crystal	symmetry	method	result
intermetallic Fe2Ni2Pd2Pt	C2/m	r2SCAN	shortest Fe–Ni bond length 2.45 angstrom; shortest Ni–Pd bond length 2.58 angstrom; shortest Fe–Pt bond length 2.64 angstrom
intermetallic Mg4Ag2Ga	R-3m	r2SCAN	main component Vzz of the EFG tensor at Ga 1.95 ×10²¹ V/m²; quadrupole asymmetry parameter for gallium 0.00; magnitude of e²qQ/h at the Ga site 8.07 MHz; highest Ga NQR frequency 4.03 MHz
Rb3At2Br	Immm	r²SCAN+rVV10	conduction-band effective mass along b 0.31 m_e; me* along c 0.32 m_e; electron effective mass me* along the a direction 0.32 m_e
LaY3Cr4O12	Pm	r²SCAN+U	energy separation to the next valence band of the same spin 0.02 eV
C7H17Br2MnNO4	P21	r²SCAN+rVV10	effective mass of electrons 18.00 m_e
intermetallic YUPt6	P4/mmm	r2SCAN	free-carrier plasma energy without interband screening 3.37 eV; minimum Drude plasma frequency over polarization directions 3.26 eV; lowest bulk plasmon energy 13.42 eV; fraction of incident sunlight absorbed by an opaque specimen 48 %; light transmittance τv of a 10 nm layer 12 %; hyperbolic spectral bandwidth Δ(ħω) 0.00 eV
Cs5CuO2Se	P4/mmm	r²SCAN+rVV10	me* (∥ ab) 0.99 m_e; me* along c 0.49 m_e
intermetallic VAl	Cmmm	r2SCAN	largest sphere-integrated spin magnetic moment 1.55 μB